Computed values

With WC, we obtain for the (110) face of cesium potassium nickel fluoride (Cs2KNiF6) in Fm-3m, No. 225 (9.4 Å film) (remark: doubtful) an E_vac − EF of 5.0 eV.

With rev-vdW-DF2, we obtain for the (10-10) surface of Y4Ag2ZnAl in R-3m (7.3 Å film) an E_vac − EF of 3.5 eV.

Calculations on the intermetallic V3Mo2Pd (110) surface in P4/mmm, No. 123 (8.7 Å film) with GGA-PBEsol yield an E_vac − EF of 4.7 eV.

With HISS, we obtain for a two-dimensional crystal of Ti2SiAsTe2 an E_vac − EF of 4.9 eV.

With HSE06, we obtain for a (11-20) surface slab of intermetallic Ir2CoAl (about 8 Å thick, with Cu for the outermost Al) (remark: doubtful) an E_vac − EF of 4.6 eV.

Calculations on a (10-10) surface slab of intermetallic YAgSn (about 8 Å thick, with Au for the outermost Ag) with r²SCAN yield an E_vac − EF of 4.7 eV.

Calculations on the intermetallic Mg8Pt2Ni (110) surface in C2/m, No. 12 (12.8 Å film) with WC yield an E_vac − EF of 3.1 eV.

With GGA-PBEsol, we obtain for the (010) surface of Ta4TiC5 in Immm (4.4 Å film) an E_vac − EF of 3.4 eV.

Calculations on the (110) surface of Zr2VN2 in C2/m (8.2 Å film) with r²SCAN yield an E_vac − EF of 2.9 eV.

Calculations on the (100) surface of MnCo4Ni8 in C2/m (3.9 Å film) with r²SCAN yield an E_vac − EF of 4.2 eV.

Calculations on the (101) face of zirconium aluminum arsenide (Zr4AlAs) in P4/mcc, No. 124 (6.3 Å film) with HISS yield an E_vac − EF of 3.5 eV.

Calculations on the (101) surface of La5In3 in I4/mcm (13.8 Å film) with SOGGA yield an E_vac − EF of 3.1 eV.

Calculations on the (10-10) surface of PtAu in P63/mmc (14.5 Å film) with r²SCAN+SOC yield an E_vac − EF of 5.5 eV.

With r²SCAN, we obtain for the intermetallic PdAu8Zn6 (0001) surface in R-3, No. 148 (10.6 Å film) an E_vac − EF of 4.9 eV.

Calculations on the intermetallic SrMgPd (100) surface in Pnma, No. 62 (11.3 Å film) with mBEEF yield an E_vac − EF of 3.7 eV.

Calculations on the intermetallic LaNb2Al4 (100) surface in I4/mmm, No. 139 (7.0 Å film) with HSE03 yield an E_vac − EF of 4.3 eV.

With r²SCAN+SOC, we obtain for the intermetallic AuCu3In (001) surface in Imma, No. 74 (12.7 Å film) an E_vac − EF of 4.3 eV.

With LDA, we obtain for the (110) surface of ScTaRuFe in F-43m (4.4 Å film) an E_vac − EF of 4.2 eV.

With GGA-PBEsol, we obtain for the (001) face of barium manganese oxide (Ba2MnO4) in I4/mmm, No. 139 (13.1 Å film) (remark: not the ground state) an E_vac − EF of 2.5 eV.

With GGA-PBEsol, we obtain for the beta-U2N3 (0001) surface (5.7 Å film) an E_vac − EF of 3.9 eV.

Calculations on the intermetallic Cr5Rh (110) surface in P4/mmm, No. 123 (8.0 Å film) with r²SCAN (remark: doubtful) yield an E_vac − EF of 4.2 eV.

Calculations on the intermetallic Mg3HfAu4 (110) surface in P4/mmm, No. 123 (9.1 Å film) with r²SCAN+SOC yield an E_vac − EF of 4.1 eV.

Calculations on substitutional Cl on the Te site (next to 3 Bi) in a sheet of ScGeBiTe4 (1 in 16) with GGA-PBEsol (remark: doubtful) yield an E_vac − EF of 4.9 eV.

Calculations on the (111) face of magnesium scandium nitride (Mg2Sc6N) in Fm-3m, No. 225 (5.2 Å film) with r²SCAN yield an E_vac − EF of 3.9 eV.